First-principles data

We ran DFT-LDA on TaTiRu2 (P4/mmm, tetragonal) and found that its electronic DOS in a window of about ±0.2 eV centered on the Fermi energy is 0.762 states/eV per atom and its ⟨v_F⟩ is 3.237 10⁵ m/s.

When ordered Zr0.75Hf0.25O2 (P-4m2, tetragonal) (+0.75% equibiaxial strain in (001)) is calculated with GGA-PBEsol, the volume is 11.2 Å3/atom.

We ran GGA-PBE on Co3NiSi8 (R-3m, rhombohedral) (+1% equibiaxial strain in (10-10)) and found that its lattice parameter a is 3.778 Å, its lattice parameter c is 37.63 Å, its calculated density is 4.882 g/cc, its mean nearest-neighbor separation is 2.311 Å, its smallest first-neighbour distance of cobalt is 2.294 Å and its d_max from Co to its first coordination shell is 2.353 Å.

When NiCu5 (C2/m, monoclinic) (-2.25% equibiaxial strain in (001)) is calculated with PET-OMat-S (machine-learned potential), the volume is 11.2 Å3/atom.

When HfNb2VO8 (Cmmm, orthorhombic) (under uniaxial strain of +1.6% in the [001] direction, other dimensions fixed) is calculated with GGA-PBEsol, the calculated VBM–CBM gap is 0.00 eV.

We ran TPSS on Fe3TlTe3 (P6_3/m, hexagonal) and found that its total magnetic moment per atom is 0.87 μB/atom.

When Mn5GeSi2 (Amm2, orthorhombic) is calculated with GGA-PBE, the calculated k-mesh bandgap (can be wider than the actual bandgap, values under 0.1 eV given as 0) is 0.00 eV.

When Pb3BPO3 (P6_3/mmc, hexagonal) is calculated with SevenNet-0 (machine-learned potential), the C44 is 15.71 GPa, the VRH Poisson's ratio is 0.345, the longitudinal sound speed in the polycrystalline material is 3.308 km s⁻¹, the shear sound speed (polycrystalline) is 1.609 km s⁻¹ and the Debye temperature derived from elastic moduli is 203.1 K.

We ran GGA-PBE on Hf2TiMoSi4 (Pmmm, orthorhombic) (P = 9 GPa) and found that its volume is 15.1 Å3/atom.

As measured, RbCl (Fm-3m) has a melting point of 723 °C. When rock salt RbCl is calculated with r²SCAN, the m.p. is 899.8 K.

When Li4Hg2SiGeO8 (Pm) is calculated with r²SCAN (remark: doubtful: it includes the strain energy of another functional's geometry), the formation energy from the elements is -1.91 eV per atom.

We ran r²SCAN on LaAsO4 (I41/amd) (at 16 GPa) and found that its lowest zone-center optical phonon frequency (negative if imaginary) is -102.7 cm⁻¹, its orientationally averaged electronic relative permittivity ε_r,∞ is 3.463, its direction-averaged n(0) is 1.861 and its signed birefringence (n_ε − n_ω) is 0.069.